Calculated properties

| Formula | Symmetry | System | Method | Remark | (ρλ)_c [10⁻¹⁶ Ω m²] |
|---|---|---|---|---|---|
| CaLi2As2 | P-3m1 | on the lattice of CaCu2As2 | r²SCAN | - | 29.53 |
| V2AlC | R-3m | on the lattice of Ti2AlC | r²SCAN | - | 10.19 |
| SrPt2SiAl | I-4m2 | - | r²SCAN | - | 32.25 |
| Zr2W3Al | R-3m | - | r²SCAN | doubtful | 11.29 |
| Zr2CuSn | P4/mmm | on the lattice of Ti2CuSn | GGA-PBEsol | - | 11.47 |
| SrZr2Pt2 | I4/mmm | - | r²SCAN | - | 19.00 |
| Ta3NbMo2 | P4/mmm | - | r²SCAN | - | 10.70 |
| LaHfAu2Ga2 | P-6m2 | - | r²SCAN | - | 13.42 |
| Ge5C | I-4m2 | - | GGA-PBEsol | - | 85.26 |
| Ca4ZnAl | P4/mmm | - | r²SCAN | - | 15.66 |
| LaY2Sn | P4/mmm | - | GGA-PBEsol | - | 22.17 |
| BaAu3Ga | I4mm | on the lattice of BaAu3Si | GGA-PBEsol | - | 20.46 |
| SrIn4 | I4/mmm | - | r²SCAN | - | 63.49 |
| TiNi2Al3 | P-3m1 | - | r²SCAN | - | 9.108 |
| Ru3LiSi2 | P4/mmm | on the lattice of Ru3ZnSi2 | GGA-PBEsol | - | 15.29 |
| Hf4RhPd | P4/mmm | - | r²SCAN | - | 14.24 |